{"formula": "gaseous WO2(NMe2)2⁻", "case": "doublet, anion of: bis(dimethylamido)dioxotungsten", "xc": "ωB97X-D3(BJ)", "W–O interatomic distance (central atom to ligand) [Å]": 1.753, "W–N interatomic distance (central atom to ligand) [Å]": 2.030, "N–W–N angle [degrees]": 90, "narrowest N–W–O angle [degrees]": 110, "max. bond angle N-W-O [degrees]": 114, "O–W–O angle [degrees]": 116}
{"formula": "AlN(0001) covered by 3/4 ML OH + 1/4 ML H₂O at Al atop sites", "case": "band of the O-H stretch of hydrogen-bonded OH2 bonded to Al (the 6th highest in wavenumber of 6 such; one mode per cell), 1.0 nm² cell", "xc": "PBEsol", "remark": "not checked against measurements; the slab has an unscreened polarization field; rough, from few k-points", "in-plane infrared intensity Ix + Iy per cell [km/mol]": 3000}
{"formula": "H/Si(001)-(2×1)", "case": "reaction SnH4(g) + H* → SnH3* + H2(g) (exchange with a surface group; the two bonds swap partners) at a surface Ge atom next to Si, 2.36 nm² cell", "xc": "r²SCAN+rVV10", "TS distance between the Sn and Ge atoms that become bonded [Å]": 3.56, "transition-state interatomic distance of the H–H bond made in the reaction [Å]": 0.82, "transition-state interatomic distance of the Sn–H bond broken in the reaction [Å]": 2.27, "transition-state interatomic distance of the Ge–H bond broken in the reaction [Å]": 2.26, "lower bound on the imaginary frequency of the transition state [cm-1]": 273}
{"formula": "InGaZnO₄ in a low-density amorphous state at 5.24 g/cm³", "case": "O atom (neighbours Ga at 1.84 Å (which has 4 O), Ga at 1.96 Å (5 O), In at 2.11 Å (5 O); 2.43 Å from the defect) at an O vacancy (charge +2; the missing O was bonded to 1 In, 1 Ga and 1 Zn; nearest metals In at 2.5 Å, Zn at 2.7 Å, Ga at 2.8 Å, Zn at 3.0 Å and In at 3.1 Å)", "xc": "LAK on r²SCAN geometries", "remark": "such values missed their lab check; a learned potential made the glass", "¹⁷O quadrupolar coupling constant C_Q [MHz]": 2.65, "quadrupolar asymmetry parameter ηQ": 0.15}
{"formula": "amorphous HfO₂ surface with an OH density of 6.7 nm⁻²", "case": "inhibitor layer of CF3COOH (bound by CF3COOH + OH* → C2O2F3* + H2O), 1.19 nm² cell", "xc": "rev-vdW-DF2//r²SCAN+rVV10", "remark": "r2SCAN+rVV10 missed its lab check on layers' densities and losses; one patch of a glass that a learned potential made", "saturation density of molecules, until sites are exhausted or further molecules bind over 1.0 eV more weakly than the first [molecules per nm²]": 4.2}
{"formula": "Si", "case": "Na(Si), with the pure elements as reservoirs", "xc": "HSE06", "remark": "not checked against measurements", "formation energy with the Fermi level at midgap [eV]": 4.29, "stable charge state q at midgap EF [e]": 0.00, "charge-state +1 formation energy (EF at the VB maximum) [eV]": 3.86, "charge-state 0 formation energy (EF at the VB maximum) [eV]": 4.29, "charge-state -1 formation energy (EF at the VB maximum) [eV]": 5.16, "charge-state -2 formation energy (EF at the VB maximum) [eV]": 6.20}
{"formula": "pristine rutile SnO₂(110)", "case": "etch step CHF3(g) → CF2 (near the surface, with no covalent bond to it) + F (on 1 Sn) + H (on 1 O) (CHF3 breaking its C-F bond), 1.29 nm² cell", "xc": "r²SCAN+rVV10", "remark": "not checked against measurements; sensitive to the slab's thickness", "forward barrier from the adsorbed state [eV]": 0.72, "transition-state energy relative to the separated reactants [eV]": -0.07, "effective barrier (largest energy rise from an earlier to a later state along the pathway) [eV]": 0.72}
{"formula": "S substituting for Si at the coincidence interface of tetragonal MoSi2(110) with Ru(0001)", "case": "one solute atom per 1.24 nm², matched at 7:19 surface cells, rotated by 4.2°, Ru strained by 1.6% and 1.3%", "xc": "r²SCAN", "remark": "this method missed its lab check; an idealized interface, with no sites tried inside the Ru; the conductor would break within itself first", "Rice-Wang change in work of separation per solute atom, solute on the Ru fracture surface (negative if embrittling) [eV]": -1.94, "change in work of separation per unit area (solute on the Ru fracture surface) [J m-2]": -0.25}
{"formula": "Si(OH)₃-OB(OH)₂ + H₃O⁺ acid hydrolysis reaction in water (Si-O cleavage, borosilicate glass cluster model)", "case": "3 further explicit waters, etchant at 1 mol/L, associative path", "xc": "LC-ωPBE-D3(BJ)/SMD//B3LYP-D4", "remark": "this method missed its lab check; probably too high, as the hydronium must stay beside the bond", "ΔGRC relative to isolated reactants (T = 25 °C) [kJ mol⁻¹]": 34.1, "Gibbs free energy difference ΔG at 25 °C of transition state 1 (Si-O formation accompanied by H transfer) with respect to the sum of the isolated reactants [kJ mol⁻¹]": 85.7, "free energy of the adduct intermediate relative to the isolated reactants at 25 °C [kJ mol⁻¹]": 69.1, "Gibbs free energy ΔG at 25 °C of the second transition state, in which the Si–O bond breaks and H is transferred, referenced to infinitely separated reactants [kJ mol⁻¹]": 85.4, "relative Gibbs energy of the post-reaction complex (25 °C, separated reactants as zero) [kJ mol⁻¹]": 39.4}
{"formula": "reaction NbCp(CO)4(g) + Si2H6(g) → NbSi2(s) + 5/3 CH3CCH(g) + 4 CO(g) + 13/6 H2(g)", "xc": "r²SCAN+rVV10//rev-vdW-DF2", "remark": "this method missed its lab check, putting depositions too far uphill", "ΔEel for the reaction [eV]": 4.22, "ΔrG at 200 °C, pi = 1 bar for every gas [eV]": 0.08, "ΔrG at 300 °C, pi = 1 bar for every gas [eV]": -0.72, "ΔrG at 400 °C, pi = 1 bar for every gas [eV]": -1.51}
{"formula": "aqueous equilibrium [NbO(O2)(OH)2(H2O)2]⁻ + H2O2 ⇌ [NbO(O2)2(H2O)2]⁻ + 2 H2O", "case": "ligand, in any protonation state: peroxide", "xc": "ωB97M-V/SMD//B3LYP-D4 with 12 explicit outer waters plus a DLPNO-CCSD(T) correction found without them", "remark": "not checked against measurements, and ωB97M-V/SMD's mean absolute error on binding constants is 1.8 log units", "logarithm of the equilibrium constant (log_10 K) at 25 °C": 7.0}
{"formula": "bare Mo(110)", "case": "(tert-butylimido)tris(dimethylamido)tantalum adsorbed, 1.12 nm² cell, gas at 10 Pa", "xc": "transition-state theory on optB88-vdW//r²SCAN+rVV10", "remark": "not checked against measurements", "log10 θeq of the intact molecule at 250 °C, neglecting reactions": 0.0}
{"formula": "1T-HfS₂", "sg": "P3̄m1", "case": "Moᵢ", "xc": "HSE06", "remark": "a lower state may be missing; a further charge may be stable; this method missed its lab check", "maximum stable charge state [e]": 3, "lowest stable charge state [e]": 0.00}
{"formula": "CoCp(CO) adsorbed on Co(0001)", "xc": "optB88-vdW//rev-vdW-DF2", "remark": "the same calculation in rev-vdW-DF2 missed its lab check", "formation energy w.r.t. Co(s) + CH₄(g) + H₂O(g) + H₂(g) [eV]": 5.86}
{"formula": "oxygen vacancy near the SiO₂/Si(111) interface", "case": "3.8 Å into the amorphous SiO2 from interface 2, at a site bonded to 2 Si", "xc": "HISS", "remark": "one site in one model; one charge is only metastable; the same calculation in HSE06 missed its lab check", "defect level (+2/0) above EV of silicon [eV]": -0.43, "defect level (+1/0) above EV of silicon [eV]": -1.34}
{"formula": "the reactant complex of the gas-phase ligand exchange Cu(iPr-amd) + SiH2Cl2 → CuCl + SiH2ClN(C(CH3)(NCH(CH3)2))(CH(CH3)2)", "case": "singlet; iPr-amd: N,N'-diisopropylacetamidinate", "xc": "PW6B95-D3(BJ)//ωB97X-D3(BJ)", "remark": "not checked against measurements", "enthalpy relative to the separated reactants at 298 K [kJ mol⁻¹]": -87.8}
{"formula": "interstitial H at the coincidence interface of Al3Sc(111) with Si-terminated 3C-SiC(111)", "case": "most stable site, one solute atom per 1.16 nm², matched at 4:13 surface cells, rotated by 13.9°, SiC strained by 4.1% and 4.1%", "xc": "r²SCAN", "remark": "an idealized interface, with no sites tried inside the SiC", "shortest H–Si interatomic distance involving the solute [Å]": 1.47, "shortest H–Sc interatomic distance involving the solute [Å]": 1.80, "Bader charge of the H solute [e]": -0.80, "V_Voronoi of the H solute [Å³]": 12.4}
{"formula": "gaseous WH2Cl2⁻", "case": "quartet, anion of: dichlorodihydridotungsten", "xc": "r²SCAN-D4//ωB97X-D3(BJ)", "remark": "the doublet is spin-contaminated, so the true gap may differ much", "ΔEel(quartet → doublet) [eV]": 0.37}
{"formula": "amorphous Si₃N₄ surface with 4.3 NH₂ nm⁻² and 4.3 NH nm⁻²", "case": "reaction [C5H7O2]* + Ru(chd)(CO)3 → [C5H7O2]Ru(chd)(CO)2* + CO (Ru(chd)(CO)3 = tricarbonyl(1,3-cyclohexadiene)ruthenium) at a full inhibitor layer of acetylacetone (enol) (bound by Hacac + NH2* → C5H7O2* + NH3; 3.4 per nm²), 1.16 nm² cell, gas at 10 Pa", "xc": "transition-state theory on r²SCAN+rVV10", "remark": "not checked against measurements; its edge-sharing tetrahedra may be unusually reactive; no saddle was found; one patch of a glass that a learned potential made; the products lie above the transition state; the slab has a lower form; with estimated vibrations", "log10 of the site-normalised net rate (s⁻¹) at 150 °C, parallel reactions not considered": -9.1, "log10 of the site-normalised net rate (s⁻¹) at 250 °C, parallel reactions not considered": -7.4, "log10 of the site-normalised net rate (s⁻¹) at 350 °C, parallel reactions not considered": -6.2}
{"formula": "surface reaction Rh(CH₃)(PF₃)₂_ads → Rh(PF₃)₂_ads + CH₃_ads at the Al/Rh-terminated (110) surface of RhAl", "xc": "harmonic transition-state theory on RPBE//rev-vdW-DF2", "200 °C forward rate constant, log10(k/s⁻¹)": 11.5, "300 °C forward rate constant, log10(k/s⁻¹)": 11.7, "400 °C forward rate constant, log10(k/s⁻¹)": 11.8, "lg(k_rev/s⁻¹) at 300 °C, site-normalised, unit coverages": 6.4}
{"formula": "Ba-substituted perovskite SrTiO₃ (7 Ba on Sr sites per 8 formula units)", "case": "one quasi-random cell, stress-free, space group R3m", "xc": "LDA", "remark": "not checked against measurements", "calculated band gap Eg [eV]": 2.08}
{"formula": "adsorbed CCH₂CHC on Rh(211)", "xc": "optB88-vdW//rev-vdW-DF2", "remark": "the same calculation in rev-vdW-DF2 missed its lab check", "ΔEf [CH₄(g)/H₂(g) reference] [eV]": 3.63}
{"formula": "gaseous PH2(NCO)⁺", "case": "doublet, cation of: (isocyanato)phosphine", "xc": "ωB97X-D3(BJ)", "P–H interatomic distance (central atom to ligand) [Å]": 1.407, "R_P–N [Å]": 1.599, "H–P–H angle [degrees]": 110, "narrowest H–P–N angle [degrees]": 108, "max. bond angle H-P-N [degrees]": 112}
{"formula": "alpha-quartz SiO₂", "case": "B(Si)-Cuᵢ, in its lowest form at each charge", "xc": "HSE06", "remark": "the supercell may bias an open shell's anisotropy; not checked against measurements", "(+1/0) charge transition level above the VBM at -1.5% hydrostatic volume change [eV]": 2.746, "(+1/0) charge transition level above the VBM at +1.5% hydrostatic volume change [eV]": 2.707, "Fermi level above EV at which the stable charge state changes between +1 and 0, with -2% biaxial strain in the (001) plane [eV]": 2.756, "Fermi level above EV at which the stable charge state changes between +1 and 0, with +2% biaxial strain in the (001) plane [eV]": 2.681, "Fermi level above EV at which the stable charge state changes between +1 and 0, for the lowest-energy defect orientation at -1% strain under uniaxial stress along [100] [eV]": 2.737, "Fermi level above EV at which the stable charge state changes between +1 and 0, for the lowest-energy defect orientation at +1% strain under uniaxial stress along [100] [eV]": 2.711}